r2SCAN+rVV10 run on polar orthorhombic Hf0.5Zr0.5O2 with Sn substituting for 6.25% of the cations, (001) epitaxial film, 0% biaxial strain, alloy modeled by one Hf15Zr15Sn2O64 SQS, polarization reversal of 32 formula units along the lowest path found without constraints finished: V‡ per cation site = 33.52 Å3, theoretical band gap (at the transition state) = 4.30 eV
r2SCAN+rVV10 run on polar Pca2₁ phase of Hf0.5Zr0.5O2 with 6.25 cat.% Ho and compensating vacancies on 1.56% of O sites, fully relaxed, one Hf15Zr15Ho2O63 SQS, lowest unconstrained polarization switching pathway found for 32 f.u. (remark: 4f levels left out) finished: V‡ per cation site = 33.81 Å3, theoretical band gap (at the transition state) = 4.21 eV
r2SCAN+rVV10 run on polar orthorhombic Hf0.5Zr0.5O2 with Ce substituting for 12.5% of the cations, Hf14Zr14Ce4O64 SQS supercell, one configuration, matched to the polar phase's (111) plane at 0% biaxial strain, own lowest-energy orientation finished: unit-cell volume per cation site = 34.54 Å3, average in-plane stress (positive = tensile, negative = compressive) = 0.4 GPa
r2SCAN+rVV10 run on anion-substituted WZ Al0.75Sc0.25N ([P] = 4.17% of anions), unstressed, one Al36Sc12P2N46 SQS, uniform polarity inversion across the flat-layer hexagonal state finished: V‡ per cation site = 21.95 Å3, ratio of lattice constants c/a at the transition state = 1.272, theoretical band gap (at the transition state) = 1.73 eV
r2SCAN+rVV10 run on wurtzite-structure ZnO containing 4.17 at.% lithium and 4.17 at.% yttrium relative to total cations, unstressed, one Zn44Li2Y2O48 SQS, uniform polarity inversion across the flat-layer hexagonal state finished: V‡ per cation site = 22.78 Å3, ratio of lattice constants c/a at the transition state = 1.304, theoretical band gap (at the transition state) = 1.44 eV
r2SCAN+rVV10 run on polar Pca2₁ phase of Hf0.5Zr0.5O2 with 3.12 cat.% Be and compensating vacancies on 1.56% of O sites, Zr16Hf15BeO63 SQS supercell, one configuration, matched to the polar phase's (001) plane at 0% biaxial strain, own lowest-energy orientation finished: unit-cell volume per cation site = 33.56 Å3, average in-plane stress (positive = tensile, negative = compressive) = 0.0 GPa
r2SCAN+rVV10 run on polar orthorhombic (Pca21) Hf0.5Zr0.5O2, biaxially strained (+3%) (101) film, single Hf16Zr16O64 SQS, coherent polarization reversal, O-crossing path through Pbcm (cation planes traversed) finished: V‡ per cation site = 34.25 Å3, theoretical band gap (at the transition state) = 4.50 eV
r2SCAN+rVV10 run on B1-phase Zn0.67Mg0.33O with Si occupying 4.17% of the cation sites and 4.17% of the cation sites vacant for charge compensation, fully relaxed Zn28Mg16Si2O48 supercell, one special quasi-random structure finished: unit-cell volume per cation site = 18.75 Å3
r2SCAN+rVV10 run on polar orthorhombic ZrO2 with Ti substituting for 12.5% of the cations, (111) film with ε_xx = ε_yy = 0% in the film plane, one Zr28Ti4O64 SQS supercell, homogeneous reversal, former spacer layers carrying the polarization afterwards and former polar layers acting as spacers finished: V‡ per cation site = 33.51 Å3, theoretical band gap (at the transition state) = 3.56 eV
r2SCAN+rVV10 run on layered hexagonal AlN alloyed with In and Lu (4.17% and 4.17% of the cation sublattice, respectively), flat layers imposed, fully relaxed Al44In2Lu2N48 supercell, one special quasi-random structure finished: unit-cell volume per cation site = 20.29 Å3, c/a ratio = 1.266
r2SCAN+rVV10 run on aluminum-doped antipolar orthorhombic Pbca ZrO2 with 12.5% of cation sites taken by Al, 3.12% of O sites vacant for charge compensation and dopants filling consecutive adjacent cation planes normal to the polar-phase c axis, σ = 0, Zr28Al4O62 supercell finished: unit-cell volume per cation site = 32.75 Å3
r2SCAN+rVV10 run on polar orthorhombic (Pca21) Hf0.5Zr0.5O2 with N on 3.12% of the anion sites and compensating vacancies on 1.56% of the O sites, (111) film at -2% biaxial strain, one quasi-random Hf16Zr16O61N2 cell finished: unit-cell volume per cation site = 32.92 Å3, average polar anion displacement relative to the fluorite structure = 0.280 Å, average in-plane stress (positive = tensile, negative = compressive) = -7.8 GPa
r2SCAN+rVV10 run on wurtzite-structure AlN containing 12.5 at.% indium and 12.5 at.% lanthanum relative to total cations, unstressed, one Al36In6La6N48 SQS, uniform polarity inversion across the flat-layer hexagonal state finished: V‡ per cation site = 23.51 Å3, ratio of lattice constants c/a at the transition state = 1.334, theoretical band gap (at the transition state) = 1.93 eV
r2SCAN+rVV10 run on Hf0.5Zr0.5O2, tetragonal, S.G. P42/nmc, cation sites 6.25% La and 3.12% W, fully relaxed Zr15Hf14La2WO64 supercell, one special quasi-random structure finished: unit-cell volume per cation site = 34.06 Å3
r2SCAN+rVV10 run on polar Pca2₁ phase of HfO2 with 6.25 cat.% Ho and compensating vacancies on 1.56% of O sites, fully relaxed, one Hf30Ho2O63 SQS, lowest unconstrained polarization switching pathway found for 32 f.u. (remark: 4f levels left out) finished: V‡ per cation site = 33.20 Å3, theoretical band gap (at the transition state) = 3.76 eV
r2SCAN+rVV10 run on HfO2 (polar orthorhombic, No. 29) doped with Y and Ta on 6.25% and 6.25% of the cation sites respectively, (001) film with ε_xx = ε_yy = 0% in the film plane, one Hf28Y2Ta2O64 SQS supercell, homogeneous reversal, former spacer layers carrying the polarization afterwards and former polar layers acting as spacers finished: V‡ per cation site = 33.34 Å3, theoretical band gap (at the transition state) = 4.41 eV
r2SCAN+rVV10 run on polar Pca2₁ phase of Hf0.75Zr0.25O2 with 6.25 cat.% Mg and compensating vacancies on 3.12% of O sites, stress-free cell, one SQS of composition Hf23Zr7Mg2O62, uniform +P to -P reversal, polar ↔ spacer layers finished: V‡ per cation site = 33.24 Å3, theoretical band gap (at the transition state) = 4.36 eV
r2SCAN+rVV10 run on polar orthorhombic (Pca21) HfO2 with Tb on 18.8% of the cation sites and compensating vacancies on 4.69% of the O sites, stress-free, one quasi-random Hf26Tb6O61 cell (remark: the polar phase is strongly distorted) finished: unit-cell volume per cation site = 34.17 Å3, average polar anion displacement relative to the fluorite structure = 0.189 Å
r2SCAN+rVV10 run on Ca-substituted wurtzite ZnS (25% cation-site substitution), unstressed, one Zn36Ca12S48 SQS, uniform polarity inversion across the flat-layer hexagonal state finished: V‡ per cation site = 42.38 Å3, ratio of lattice constants c/a at the transition state = 1.382, theoretical band gap (at the transition state) = 2.17 eV
r2SCAN+rVV10 run on polar orthorhombic HfO2 with Ce substituting for 12.5% of the cations, (111) epitaxial film, biaxial strain of -2%, alloy modelled by one Hf28Ce4O64 SQS, spatially uniform switching via a tetragonal structure (remark: the tetragonal structure is distorted) finished: V‡ per cation site = 34.14 Å3, theoretical band gap (at the transition state) = 2.49 eV
r2SCAN+rVV10 run on GaN, layered hexagonal, buckling suppressed by constraint, Gd dopant on 33.3% of cation sites, epitaxially strained to the (0001) plane of the wurtzite phase at -2% biaxial strain, single Ga32Gd16N48 SQS finished: unit-cell volume per cation site = 28.07 Å3, c/a ratio = 1.746, average in-plane stress (positive = tensile, negative = compressive) = -8.5 GPa
r2SCAN+rVV10 run on HfO2 (polar orthorhombic, No. 29) doped with Ca and Nb on 6.25% and 12.5% of the cation sites respectively, fully relaxed Hf26Nb4Ca2O64 supercell, one special quasi-random structure finished: unit-cell volume per cation site = 33.22 Å3, average polar anion displacement relative to the fluorite structure = 0.272 Å
r2SCAN+rVV10 run on cation-deficient wurtzite AlN with 2.08% of cation sites vacant to compensate Si on 6.25% of cation sites, (0001) epitaxial film, 0% biaxial strain, alloy modeled by one Al44Si3N48 SQS, polarization reversal of 48 formula units along the lowest path found without constraints finished: V‡ per cation site = 20.89 Å3, ratio of lattice constants c/a at the transition state = 1.627, theoretical band gap (at the transition state) = 3.39 eV
r2SCAN+rVV10 run on wurtzite-structure AlN containing 8.33 at.% calcium and 8.33 at.% titanium relative to total cations, (0001) epitaxial film, 0% biaxial strain, alloy modeled by one Al40Ca4Ti4N48 SQS, polarization reversal of 48 formula units along the lowest path found without constraints finished: V‡ per cation site = 22.28 Å3, ratio of lattice constants c/a at the transition state = 1.600, theoretical band gap (at the transition state) = 1.99 eV
r2SCAN+rVV10 run on layered hexagonal ZnO alloyed with Na and B (4.17% and 4.17% of the cation sublattice, respectively), flat layers imposed, fully relaxed Zn44Na2B2O48 supercell, one special quasi-random structure finished: unit-cell volume per cation site = 22.34 Å3, c/a ratio = 1.340
r2SCAN+rVV10 run on wurtzite AlN with Zn on 16.7% of the cation sites and Si on 16.7% of the cation sites, (0001) film at -2% biaxial strain, one quasi-random Al32Zn8Si8N48 cell, lowest unconstrained path found for polarization reversal in 48 formula units finished: V‡ per cation site = 20.56 Å3, ratio of lattice constants c/a at the transition state = 1.697, theoretical band gap (at the transition state) = 2.94 eV
r2SCAN+rVV10 run on B1-phase AlN with Zn occupying 12.5% and W occupying 4.17% of cation sites, fully relaxed Al40Zn6W2N48 supercell, one special quasi-random structure finished: unit-cell volume per cation site = 17.14 Å3
r2SCAN+rVV10 run on orthorhombic antipolar ZrO2 (space group No. 61, Pbca) containing holmium on 6.25% of its cation sites and charge-balancing oxygen vacancies on 1.56% of its O sites, fully relaxed Zr30Ho2O63 supercell, one special quasi-random structure finished: unit-cell volume per cation site = 34.01 Å3
r2SCAN+rVV10 run on polar Pca2₁ phase of ZrO2 with 3.12 cat.% Be and compensating vacancies on 1.56% of O sites, Zr31BeO63 SQS supercell, one configuration, matched to the polar phase's (001) plane at -2% biaxial strain, own lowest-energy orientation finished: unit-cell volume per cation site = 33.82 Å3, average in-plane stress (positive = tensile, negative = compressive) = -0.3 GPa
r2SCAN+rVV10 run on polar Pca2₁ phase of HfO2 with 6.25 cat.% Gd and compensating vacancies on 1.56% of O sites, (111) epitaxial film, -2% biaxial strain, alloy modeled by one Hf30Gd2O63 SQS, polarization reversal of 32 formula units along the lowest path found without constraints (remark: 4f levels left out) finished: V‡ per cation site = 33.00 Å3, theoretical band gap (at the transition state) = 3.75 eV
r2SCAN+rVV10 run on HfO2 + 6.25 at.% Ti (cation basis), orthorhombic Pbca, antipolar, Hf30Ti2O64 SQS supercell, one configuration, matched to the polar phase's (001) plane at +1% biaxial strain, own lowest-energy orientation finished: unit-cell volume per cation site = 32.87 Å3, average in-plane stress (positive = tensile, negative = compressive) = 3.8 GPa
r2SCAN+rVV10 run on polar orthorhombic (Pca21) ZrO2 with N on 3.12% of the anion sites and Cl on 3.12% of the anion sites, σ = 0, Zr32O60N2Cl2 supercell finished: unit-cell volume per cation site = 34.56 Å3, average polar anion displacement relative to the fluorite structure = 0.303 Å